## underdense amorphous InGaZnO4 of density 5.24 g/cm³, In atom (bonded to 5 O at 2.06 to 2.27 Å), quenched, defect-free, sample ID 8
r²SCAN with semicore states results
remark: such values missed their lab check, which had only other elements; a learned potential made the glass
¹¹⁵In nuclear quadrupole coupling constant (C_Q): -198 MHz

## amorphous In-Zn-O with In:Zn = 1:3, In atom (bonded to 5 O; to 6 O without the defect; 2.66 Å from the defect) at an O vacancy holding two H (charge +2; as one H on metal and a hydroxyl; the missing O was bonded to 3 In and 1 Zn; nearest metals Zn at 2.1 Å, In at 2.1 Å, In at 2.2 Å, In at 2.7 Å and Zn at 2.8 Å)
DFT-r2SCAN results
remark: such values missed their lab check, which had only other elements; a learned potential made the glass
¹¹⁵In nuclear quadrupole coupling constant (C_Q): 162 MHz
asymmetry parameter of the nuclear quadrupole interaction: 0.23

## amorphous oxide with a metal composition of In:Ga:Zn = 10:1:1, In atom (bonded to 6 O; 2.57 Å from the defect) at interstitial H (charge -1; as a hydroxyl; nearest metals In at 2.6 Å, Ga at 2.7 Å, In at 2.7 Å, In at 3.1 Å and Zn at 3.2 Å)
DFT-r2SCAN results
remark: such values missed their lab check, which had only other elements; a learned potential made the glass; metals trap two of the electrons, and in HSE06 such forms are almost never as stable as charge +1; includes a lasting rearrangement of the glass; the sign means little, as η is near 1
¹¹⁵In nuclear quadrupole coupling constant (C_Q): 149 MHz
asymmetry parameter of the nuclear quadrupole interaction: 0.95